{"formula": "α-cristobalite SiO2(101) with 4.9 single silanols per nm²", "case": "band of the bend of OH bonded to Si (mixed with the bend of OH bonded to Hf and Si; one mode per cell) at the reacting site after the step Hf-O-H* + Ti(OMe)4 → Hf-O-Ti(OMe)3* + MeOH (earlier: HfCl4 binds at O-H and loses Cl as HCl, then H2O replaces the grafted group's Cl with OH, releasing HCl (three times)), 1.6 nm² cell", "xc": "r2SCAN+rVV10", "remark": "the product may have lower forms", "portion of the band attributable to the stated motion [%]": 51}
{"formula": "Si(110) surface with all other sites capped by H", "case": "band of the umbrella of SiH3 bonded to Si (mixed with the umbrella of SiH3 bonded to Ge; one mode per cell) at the reacting site after the step Si2H6(g) → SiH3* + SiH3* (at two bonded surface atoms (bare Si and bare Ge)), cell area 1.3 nm²", "xc": "r2SCAN+rVV10", "remark": "the product may have lower forms", "portion of the band attributable to the stated motion [%]": 61}